DFT results

1. Ru(CH$_2$C(CH)CH$_2$) on the Ru(10$\bar{1}$1) surface: rev-vdW-DF2 shortest bond between an Ru atom of the adsorbate and an Ru atom of the surface 2.42 Å, closest C(ads)–Ru(surf) contact 2.07 Å, longest carbon-carbon bond length in the adsorbate 1.49 Å, d(Ru–C) in the adsorbate 2.13 Å